Computed values

Formula  System  Theory  Remark  Kinetic energy retained by the reflected hydrogen [eV]  H energy retention on reflection [%]
reconstructed, unterminated β-Si3N4(0001) slab  one impact of a neutral 5 eV H atom, incidence angle 0° from the normal, aimed 0.1 Å from the highest Si, line passing an Si (0.6 Å below the top) at 0.10 Å and an N (at the top) at 1.66 Å, 0 K  RPBE molecular dynamics  not checked against measurements; one trajectory, not a mean  4.50  90.1